DFT results

r2SCAN meta-GGA gives the (010) facet of HfZr₂N₃ (hafnium zirconium nitride) [Pmmn] (film thickness 6.9 Å) a WF of 2.0 eV.
r2SCAN+rVV10 predicts that the (100) facet of Nb₃B₂ (niobium boride) [P4/mbm] (film thickness 6.2 Å) has a WF of 3.9 eV. When Nb3B2 (P4/mbm) is measured, the work function is 3.37 eV (298 K).